Calculations on a surface C atom (bonded to 3 H, and to C of the adsorbate; 2.2 Å above the adsorbate-free surface's top heavy atom) beside reacted hexafluorobutadiene (split into C5H3F5 (with CH3 from the slab, with no bond to the surface) and F (on Si)) on amorphous SiO2 with 4.1 Si-CH3 per nm² (coverage 0.69 per nm²) with r²SCAN+rVV10 (remark: one small patch, and a learned potential made the glass; other products may be lower) yield a C–H bond length of 1.09 Å and a distance from C to the bonded C atom of the adsorbate of 1.50 Å.